Simulation summary

According to DFT (r2SCAN), ZnSiF6 in R-3 has a mn* parallel to the (001) plane of 0.60 mₑ and a me* along c of 0.55 mₑ.

According to r²SCAN+U shifted to the HSE06 gap, ZnMnSn2O6 in R3 has a calculated absorption edge offset above Eg of 1.19 eV, a direct optical absorption onset E_onset at 10 μm⁻¹ of 4.46 eV, an α_dir(589 nm) of 0.00 per μm and a limiting efficiency of a 0.5-micrometre-thick solar cell based on the direct absorption spectrum of 6.2 %.

According to DFT (r2SCAN), BaRuO5 in R-3c has a dE_g/dP of -56.2 meV/GPa, a calculated derivative of the band gap with respect to ln V of 2.01 eV, a calculated dE_g^dir/d ln V of 1.98 eV and a bulk modulus −V(∂P/∂V) of 35.8 GPa.

At the hybrid DFT (HSE06) level, RbAuO2 in Cmcm shows a calculated minimum direct band gap of 3.75 eV, a calculated band-gap energy (incl. SOC) of 3.33 eV and a calculated lowest direct bandgap including spin-orbit interaction of 3.79 eV.

According to r²SCAN + SOC, Tl2US4 in Pbam has an Eg (r2SCAN+SOC) of 0.41 eV.

At the r²SCAN+rVV10 level, BiMnSe2Cl in C2/m shows an average electron effective mass of 0.40 mₑ.

According to r²SCAN+U shifted to the HSE06 gap, Na2FeO4 in Cmcm has a refractive index n (λ → ∞) of 1.98, a high-frequency dielectric constant of 3.92, a refractive index at a wavelength of 589 nm of 2.09, a zero-frequency electronic birefringence Δn(0) of 0.024, a birefringence value (Δn) at λ = 589 nm of 0.030 and a constringence of 11.

At the DFT (r2SCAN) level, Ag2ZnGa in Imm2 shows a G of 36.7 GPa, a Young's modulus E of 97.8 GPa, a ν of 0.33, a D_calc of 8.97 g cm⁻³, a bulk modulus −V(∂P/∂V) of 96.0 GPa and an AU of 0.08.

At the r²SCAN+rVV10 level, Ba2YInTe5 in Cmc21 shows an average electron effective mass of 0.27 mₑ.

According to DFT (r2SCAN), Fe2Rh in P-3m1 has an ε2 at 0.5 eV excluding the intraband (Drude) term of 50, an ε2 at 0.75 eV excluding the intraband (Drude) term of 63, an ε2 at 1 eV excluding the intraband (Drude) term of 42, an ε2 at 1.25 eV excluding the intraband (Drude) term of 35, an ε2 at 1.5 eV excluding the intraband (Drude) term of 30 and an ε2 at 2 eV excluding the intraband (Drude) term of 24.

According to r²SCAN+rVV10 shifted to the HSE06 gap, Rb2ReI2Br4 in I4/m has a calculated absorption edge offset above Eg of 0.14 eV, a direct optical absorption onset E_onset at 10 μm⁻¹ of 2.90 eV, an α_dir(589 nm) of 0.00 per μm and a limiting efficiency of a 0.5-micrometre-thick solar cell based on the direct absorption spectrum of 6.3 %.

At the r²SCAN+rVV10 level, ordered CoSe1.5S0.5 in C2/m shows a real part of the dielectric function at 633 nm of 2.3 and a dielectric loss factor ε″ at 633 nm wavelength of 17.

At the hybrid DFT (HSE06) level, ScRuIrSi2 in I-4m2 shows a calculated Eg of 0.00 eV.

At the DFT (r2SCAN) level, RbVO(P2O7) in P21/c shows a G of 17.7 GPa, a Young's modulus E of 43.6 GPa, a ν of 0.24, a D_calc of 3.06 g cm⁻³, a bulk modulus −V(∂P/∂V) of 20.8 GPa and an AU of 5.0.

At the DFT (r2SCAN) level, ScGeTaO6 in P42nm shows an energy offset between the first and second valence bands of 0.28 eV.

At the r²SCAN shifted to the HSE06 gap level, Sr6CeO8 in Fm-3m shows a direct optical absorption onset E_onset at 10 μm⁻¹ of 5.31 eV, an α_dir(589 nm) of 0.00 per μm and a limiting efficiency of a 0.5-micrometre-thick solar cell based on the direct absorption spectrum of 0.0 %.

According to DFT (r2SCAN), Ca3Pd8Cu in R3m has an average QTAIM atomic volume of Ca of 13.2 Å^3, an average QTAIM atomic volume of Pd of 20.1 Å^3 and an average QTAIM atomic volume of Cu of 16.7 Å^3.

According to DFT (r2SCAN), Zr6FeGa2 in P-62m has a G of 50.4 GPa, a Young's modulus E of 130 GPa, a ν of 0.29, a D_calc of 6.88 g cm⁻³, a bulk modulus −V(∂P/∂V) of 104 GPa and an AU of 0.02.

According to DFT (r2SCAN), NiPt6Cu2 in Fmmm has an intraband plasma frequency of 4.56 eV, an rms band velocity at the Fermi level of 3.62 ×10⁵ m/s, a ρλ of 10.4 ×10⁻¹⁶ Ω m², a min. plasma freq. of 2.74 eV, a Drude plasma energy (maximum over directions) of 5.32 eV and a best-axis ρλ of 8.09 ×10⁻¹⁶ Ω m².

At the DFT (r2SCAN) level, Sc3Ni7Zn2 in R-3m shows a nearest-neighbour spacing d(Ni–Ni) of 2.37 Å, a NN Ni–Zn separation of 2.42 Å, a NN Sc–Ni separation of 2.76 Å and a NN Sc–Zn separation of 2.83 Å.

At the r²SCAN+rVV10 level, alpha-SrBr2 shows a K0 of 28 GPa.

At the DFT (r2SCAN) level, La12Fe6Sb in Im-3 shows a calculated band-gap energy (incl. SOC) of 0.00 eV.

At the DFT (r2SCAN) level, MgZrZn10 in Pmmm shows a number of 4d electrons per zirconium atom in filled states of 3.8, a Zr 4d-band center vs. EF (occupied states) of -1.82 eV, a number of 3d electrons per zinc atom in filled states of 10 and a Zn 3d-band center vs. EF (occupied states) of -7.99 eV.

According to DFT (r2SCAN), Mg2TiPd8 in C2/m has a real part of the dielectric function at 633 nm of -7.8 and a dielectric loss factor ε″ at 633 nm wavelength of 32.

According to DFT (r2SCAN), La5Ni2Sn in I4/mcm has a G of 6.2 GPa, a Young's modulus E of 17.7 GPa, a ν of 0.44, a D_calc of 6.79 g cm⁻³, a bulk modulus −V(∂P/∂V) of 47.0 GPa and an AU of 4.8.

According to r²SCAN+rVV10, CH2N4O in P41212 has an average electron effective mass of 7.10 mₑ.

At the r²SCAN+U level, Ag7CoF12 in P-1 shows an elastic constant C44 of 15.8 GPa, an elastic constant C55 of 7.4 GPa, an elastic constant C66 of 13.8 GPa, an elastic constant C14 of -1.2 GPa, an elastic constant C15 of -3.2 GPa and an elastic constant C16 of 3.8 GPa.

According to r²SCAN+U, NaLi2MnO4 in Pmn21 has an atomic volume of 11.3 Å3/atom.

At the DFT (r2SCAN) level, V7Au in Pm-3 shows a wavelength at the reflectance minimum of 410 nm and a reflectance at the dip minimum of 54 %.

At the DFT (r2SCAN) level, MnNiPtZn in I-4m2 shows an ε2 at 3 eV excluding the intraband (Drude) term of 12 and an ε2 at 5 eV excluding the intraband (Drude) term of 7.0.

At the r²SCAN+U+rVV10 level, Sn2VI6 in C2/m shows a magnetization M of 0.33 μ_B/atom.

According to DFT (r2SCAN), Sc4AsSe2S in P2/m has an ε2 at 3 eV excluding the intraband (Drude) term of 5.0 and an ε2 at 5 eV excluding the intraband (Drude) term of 8.6.